Simulation summary

BaGaZn (P6₃/mmc), Cs dopant on a Ba site (Cs_Ba), 1 in 8 / DFT (LDA) / density of states within about 0.4 eV of the Fermi energy: 0.838 states/eV per atom
C₃GeSi₁₂ (Cm), Al dopant on a C site (Al_C) (site 1 of 3), 1 in 6 / DFT-PBEsol / density of states within about 0.4 eV of the Fermi energy: 0.150 states/eV per atom